Computed values

Bi3ScSe3Te3 (R3m); r²SCAN+D3(BJ); reciprocal of the direction-averaged inverse hole effective mass 0.872 m_0